Simulation summary

* Hf3Au5 in P4/mmm: DFT-LDA average DOS within approximately ±0.2 eV of the Fermi level 0.541 states/eV per atom
* ZrNbC2 in P4/mmm: DFT-LDA average DOS within approximately ±0.2 eV of the Fermi level 0.309 states/eV per atom, Fermi-surface average of vF 6.786 10⁵ m/s
* AgAlTiSe4 in I-4: r²SCAN V/N 26.5 Å³/atom
* Rb6O2ClBr in Cmmm: WC theoretical E_gap 0.62 eV
* triclinic C5H12Cl2N4OZn in P-1, at 3 GPa: rVV10 (remark: doubtful: two programs disagree under rVV10) hole effective mass mh* harmonically averaged over directions 3.910 m_e
* tetragonal TaW7 in I4/mmm: HSE average DOS within approximately ±0.2 eV of the Fermi level 0.264 states/eV per atom, G_Hill 157.0 GPa, aggregate Young's modulus Y (VRH) 403.9 GPa, elastic stiffness c11 521.4 GPa, elastic stiffness c12 234.4 GPa, elastic stiffness c13 191.6 GPa
* octafluoronaphthalene (C10F8), +0.8% axial strain in the [010] direction: rVV10 strain energy 0.007 meV atom⁻¹, stress along the uniaxial loading direction (positive for tension) 0.074 GPa
* rhombohedral Y6IrO12 in R-3, +4.5% axial strain in the [0001] direction: HSE largest atomic spin magnetic moment 1.760 Bohr magnetons
* tetragonal Ca2CrO3I in P4/nmm: r2SCAN+rVV10 E_form -2.72 eV per atom
* trigonal tungsten hemicarbide (W2C) in P-31m: rSCAN average DOS within approximately ±0.2 eV of the Fermi level 0.550 states/eV per atom
* Hf3NbC2N2 in R3m: AM05 average DOS within approximately ±0.2 eV of the Fermi level 0.283 states/eV per atom
* rhombohedral Zn3InAlSe6 in R3: GGA-PBEsol aggregate shear-wave velocity VS 2.112 km/s, Debye temperature from elastic constants 242.2 K